Calculated properties

The reaction C5H7N2* + H2 → IMe + H* at a full inhibitor layer of 1,3-dimethylimidazol-2-ylidene (bound by IMe → C5H7N2* + ½ H2; 3.4 per nm²) on pristine TiN(100) (1.78 nm² surface unit cell) was studied in optB88-vdW//r2SCAN+rVV10 (remark: r2SCAN+rVV10 missed its lab check on layers' densities and losses; a higher saddle may lie on the way), where its activation barrier (from the adsorbed state) equals 1.01 eV and its transition-state energy (relative to the separated reactants) equals 0.90 eV.

The reaction MoOCl4 → MoOCl3* + Cl* on monoclinic HfO2(001) after amination to coverages of 3.8 nm⁻² bridging NH2 and 3.8 nm⁻² bridging OH (1.06 nm² surface unit cell) was studied in HSE06-D3(BJ)//r2SCAN+rVV10 (remark: r2SCAN+rVV10 missed its lab check on barriers; the saddle may be that of another motion; the slab has a lower form), where its activation barrier (from the adsorbed state) equals 0.10 eV and its transition-state energy (relative to the separated reactants) equals -1.44 eV.

The reaction MoOCl4 → MoOCl3* + Cl* on pristine Ru(10-10) (0.92 nm² surface unit cell) was studied in rev-vdW-DF2//r2SCAN+rVV10 (remark: r2SCAN+rVV10 missed its lab check on barriers; a bond of the adsorbed molecule is much longer than in the gas; its electronic state is in doubt; other bonds change too; r2SCAN+rVV10's magnetism here may be an artefact), where its activation barrier (from the adsorbed state) equals 0.17 eV.

The reaction Cl* + Hf(NEtMe)4 → NEtMe* + HfCl(NEtMe)3 (Hf(NEtMe)4 = tetrakis(ethylmethylamido)hafnium) on α-cristobalite SiO2(101) with 4.9 Cl per nm² (1.63 nm² cell) was studied in r2SCAN+rVV10 (remark: this method missed its lab check on barriers; a lower path may exist), where its activation barrier (from the adsorbed state) equals 0.89 eV and its transition-state energy (relative to the separated reactants) equals 0.19 eV.

Within ωB97M-V//r2SCAN+rVV10, the reaction Si-H* + Ge2H6 → Si-GeH3* + GeH4 on Si(110), with one H on each top Si atom (1.25 nm² cell) (remark: r2SCAN+rVV10 missed its lab check on barriers; a lower path may exist) is found to have an activation barrier (from the adsorbed state) of 2.89 eV and a transition-state energy (relative to the separated reactants) of 2.57 eV.

The reaction RuCp2 → Ru(C5H5)* + C5H5* (opening one of the surface's Si-N bonds; RuCp2 = bis(cyclopentadienyl)ruthenium) on Si3N4 (amorphous, 4.3 F and 4.3 NH per nm² of surface) (1.16 nm² surface unit cell) was studied in HSE06-D3(BJ)//r2SCAN+rVV10 (remark: r2SCAN+rVV10 missed its lab check on barriers; a higher saddle may lie on the way; crowded by its periodic images; its edge-sharing tetrahedra may be unusually reactive; one patch of a glass that a learned potential made; the saddle covers only part of the step; the slab has a lower form), where its activation barrier (from the adsorbed state) equals 3.00 eV and its transition-state energy (relative to the separated reactants) equals 2.23 eV.